Computed values

r2SCAN meta-GGA gives orthorhombic La$_{3}$PdAu$_{3}$ (space group Imm2, orthorhombic) a density ρ of 10.1 g/cm³.

r2SCAN meta-GGA predicts that orthorhombic BaTi$_{2}$F$_{11}$ (space group Ima2, orthorhombic) has a density ρ of 2.99 g/cm³.

r2SCAN meta-GGA predicts that tetragonal CsRb$_{2}$OsO$_{4}$ (space group I-4m2, tetragonal) has a density ρ of 5.46 g/cm³.

r2SCAN meta-GGA predicts that tetragonal SrNi$_{2}$Sb$_{2}$ (space group I4/mmm, tetragonal) has a density ρ of 7.00 g/cm³.